* GaBiO4 (P3121): PBE (remark: doubtful) direction-averaged hole mass mh (harmonic mean) 5.080 m0
* K2Hg3Si2S8 (C2), on the lattice of K2Hg3Ge2S8: r2SCAN+D3(BJ) direction-averaged hole mass mh (harmonic mean) 0.828 m0
* monoclinic ordered InTe₀.₅Se₀.₂₅S₀.₂₅ (#8): r²SCAN direction-averaged hole mass mh (harmonic mean) 0.239 m0
* monoclinic Cs₂SnPbCl₃Br₃ (#6), pressurized to 1.5 GPa: LDA direction-averaged hole mass mh (harmonic mean) 0.167 m0
* monoclinic indium gallium oxide InGaO₃ (#8), +3.6% biaxial strain in (001), no Poisson relaxation: PBE (remark: doubtful) direction-averaged hole mass mh (harmonic mean) 0.735 m0
* RbMgBO3 (P63/mmc): r2SCAN+rVV10 direction-averaged hole mass mh (harmonic mean) 1.441 m0
* SnPtS₂Se₂, nanosheet, strained +1.6% along both in-plane axes: PW91 direction-averaged hole mass mh (harmonic mean) 0.441 m0
* monoclinic ordered Mg₀.₂₅Zn₀.₇₅S₀.₂₅Se₀.₇₅ (#6), +2% biaxial strain in (001), no Poisson relaxation: r²SCAN direction-averaged hole mass mh (harmonic mean) 0.372 m0, energy relative to the unstrained structure 7.404 meV per atom, average in-plane normal stress (+ tensile, − compressive) 2.589 GPa
* monoclinic indium gallium aluminum phosphide In₄GaAlP₆ (#8), uniaxial [100] strain of +3%, laterally clamped: PBE direction-averaged hole mass mh (harmonic mean) 0.125 m0, energy relative to the unstrained structure 7.023 meV per atom, uniaxial tensile stress (negative in compression) 2.970 GPa
* trigonal ordered AlTe₀.₂₅Se₀.₂₅S₀.₅ (#156), uniaxial strain ∥ [11-20]: +2%: PBE+D3(BJ) (remark: doubtful: the gap is so narrow that the bands may be inverted) direction-averaged hole mass mh (harmonic mean) 0.304 m0
* monoclinic indium scandium oxide InScO₃ (#12): PBEsol direction-averaged hole mass mh (harmonic mean) 2.626 m0
* GaB4N3As2 (Cm): rev-vdW-DF2 direction-averaged hole mass mh (harmonic mean) 0.471 m0